Simulation summary

MgGeTeO6 (P312) was studied in HSE, where its volume equals 10.8 Å³ per atom.
Cu2HgSiTe2S2 (C2) (temperature: 300, mass of: Hg, mass: 65.4) was studied in Boltzmann equation in r²SCAN, with Hg's mass set to 65.4, where its share of the lattice thermal conductivity that is tunnelling between modes at 300 K by the Boltzmann equation in r2SCAN, with one element's mass changed equals 4.22 %, its share of the heat-carrying phonons' scattering that is by four-phonon collisions at 300 K by the Boltzmann equation in r2SCAN, with one element's mass changed equals 21.4 %, its free path beyond which half of the heat is carried at 300 K by the Boltzmann equation in r2SCAN, with one element's mass changed equals 85.5 nm, its lattice thermal conductivity along a at 300 K by the Boltzmann equation in r2SCAN, with one element's mass changed equals 2.07 W/(m K), its lattice thermal conductivity along b at 300 K by the Boltzmann equation in r2SCAN, with one element's mass changed equals 2.48 W/(m K) and its lattice thermal conductivity along c at 300 K by the Boltzmann equation in r2SCAN, with one element's mass changed equals 2.43 W/(m K).
Within r²SCAN, MnGe2 (I4/mcm) is found to have a density of 7.29 g/cm³, an energy above competing phases of 172 meV/atom, a cohesive energy of 3.59 eV/atom and a states at Fermi level of 0.46 per eV per atom.
Within Boltzmann equation in r²SCAN, ZnGa2GeN4 (I-42m) is found to have a share of the lattice thermal conductivity that is tunnelling between modes at 300 K by the Boltzmann equation in r2SCAN of 0.22 %, a ratio of the best direction's lattice thermal conductivity to the worst's at 300 K by the Boltzmann equation in r2SCAN of 1.05, a lattice thermal conductivity in its worst direction at 300 K by the Boltzmann equation in r2SCAN of 84.71 W/(m K), a mean width of the phonons, as a share of their frequency, at 300 K by the Boltzmann equation in r2SCAN of 0.39 % and a mean lattice thermal conductivity at 300 K by the Boltzmann equation in r2SCAN of 86.00 W/(m K).
Within HSE, clinopyroxene MgGeO3 (temperature: 300) is found to have a lattice thermal conductivity in its best direction at 300 K by the Boltzmann equation in HSE06 of 15.85 W/(m K), a mean lattice thermal conductivity with one isotope of each element at 300 K by the Boltzmann equation in HSE06 of 11.11 W/(m K), a share of the heat-carrying phonons' scattering that is by four-phonon collisions at 300 K by the Boltzmann equation in HSE06 of 3.8 %, a free path beyond which half of the heat is carried at 300 K by the Boltzmann equation in HSE06 of 66.1 nm, a lattice thermal conductivity along a at 300 K by the Boltzmann equation in HSE06 of 9.12 W/(m K) and a lattice thermal conductivity along b at 300 K by the Boltzmann equation in HSE06 of 8.26 W/(m K).
Within r²SCAN, CaBr4 (C2/m) is found to have a formation energy of -1.36 eV per atom.
CaRh2O4 (Pnma) was studied in perturbation theory (r²SCAN), where its electronic permittivity, as AMSET was given it equals 7.9.
Within r²SCAN+rVV10, the (103) surface of Ge2SeS (P21/m) is found to have a surface energy of 0.33 J/m².
Within r²SCAN+U, Cu2HgO4 (I41/a) is found to have a share of the heat-carrying phonons' scattering that is by four-phonon collisions at 300 K by the Boltzmann equation in r2SCAN+U of 8.3 %.
ZnBeSe2 (I-42d) was studied in r²SCAN+rVV10, where its lattice thermal conductivity in its best direction at 300 K by the Boltzmann equation in r2SCAN equals 18.70 W/(m K).
Within r²SCAN, Ta3MnFe8 (R3m) is found to have a shear modulus of 112 GPa and a Young's modulus of 281 GPa.
CoMnV4O12 (C2/m) was studied in r²SCAN+U (remark: the magnetic order is undecided), where its largest atomic moment equals 4.10 μB, its magnetisation equals 0.12 T and its lead of parallel spins over the best other order equals -1 meV per magnetic atom.
Y3CoO6 (Cmc21) (gap: G0W0, wavelength: 193, period: 100, width: 30, height: 150) was studied in r²SCAN with the gap of VASP's G0W0 from r²SCAN, with independent particles, where its film's refractive index n at 193 nm equals 2.05 and its film's extinction coefficient k at 193 nm equals 0.39.
Within r²SCAN+rVV10, Fe7Co (P4/mmm) is found to have a largest atomic moment of 2.81 μB, a magnetisation of 2.57 T, a size of the spin polarisation at Fermi level of 58 % and a lead of parallel spins over the best other order of 180 meV per magnetic atom.
Ga2AlAsSe3 (P1) was studied in HSEsol, where its calculated band gap equals 2.00 eV.
Within r²SCAN, CaSnF4 (P4/nmm) is found to have a volume of 14.9 Å³ per atom.